First-principles data

## CsFe₂Cl₈ [C2/m]
r2SCAN+U+rVV10 results
volume per atom: 30 A^3/atom

## RbLiTiSe₃ [C2/c]
r2SCAN+rVV10 results
shortest Ti–Se bond length: 2.32 Å
shortest Li–Se bond length: 2.54 Å
shortest Rb–Se bond length: 3.44 Å

## TlPu(AsO4)2 [C2/m]
DFT (r2SCAN) results
magnetic moment on the plutonium atom: 2.77 Bohr magnetons

## Ag₁₄InGa [Amm2]
DFT (r2SCAN) results
average QTAIM atomic volume of Ag: 17.6 Å3
average QTAIM atomic volume of In: 18.1 Å3
average QTAIM atomic volume of Ga: 16.4 Å3

## Ba₃TiMoO₈ [R3m]
DFT (r2SCAN) results
E_above_hull: 21 meV per atom
cohesion energy: 6.04 eV per atom
theoretical density: 5.20 g/cm^3

## Sr₃Pt₃Zn₂ [Cmcm]
DFT (r2SCAN) results
Pt 5d PDOS per atom integrated over occupied states: 9.5
occupied Pt 5d band centre relative to E_F: -2.84 eV
Zn 3d PDOS per atom integrated over occupied states: 10
occupied Zn 3d band centre relative to E_F: -7.24 eV

## La₆SiN₄ [Cmcm]
DFT (r2SCAN) results
N 2p PDOS per atom integrated over occupied states: 4.0
occupied N 2p band centre relative to E_F: -2.69 eV

## LiMnO₄·3H₂O [P6₃mc]
r2SCAN+rVV10 shifted to the HSE06 gap results
optical absorption edge at 1 μm⁻¹ (direct transitions only): 3.47 eV
calculated E_onset − E_g: 0.01 eV
optical absorption edge at 10 μm⁻¹ (direct transitions only): 3.49 eV
direct absorption coefficient at 589 nm: 0.00 per μm
ideal PCE at 0.5 μm absorber thickness (direct transitions only): 1.4 %